crystal	space group	system	method	remark	result	measured
antiperovskite Sc3AlC	Pm-3m	Ga substituting for Al, 12.5% Ga	GGA-PBEsol	-	density of states within about 0.4 eV of the Fermi energy 0.360 states/eV per atom	-
cubic Na₃AgIn₂	Fd3̄m	neutral Na vacancy defect, 24-atom cell	GGA-PBEsol	doubtful: the average over energy may be far from the value at the Fermi level itself, and can even change the other way	density of states within about 0.4 eV of the Fermi energy 0.333 states/eV per atom	-
monoclinic HfTiV₂O₈	Cm	-	GGA-PBEsol	-	density of states within about 0.4 eV of the Fermi energy 0.270 states/eV per atom; spin polarization near E_F 89.39 %; largest local spin magnetic moment μ_spin 0.776 Bohr magnetons	-
tetragonal manganese sulfide (MnS)	I4/mmm	-	GGA-PBEsol	-	density of states within about 0.4 eV of the Fermi energy 0.627 states/eV per atom; spin polarization near E_F -21.12 %; largest local spin magnetic moment μ_spin 3.821 Bohr magnetons; intraband plasma frequency ω_p (isotropic average) 6.345 eV; intraband plasma frequency ω_p (E ∥ ab) 6.356 eV; Drude plasma energy ħω_p along the c axis 6.323 eV	MnS (α, Fm-3m): ordered moment = 5 μB (for Mn, low temperature, neutron diffraction)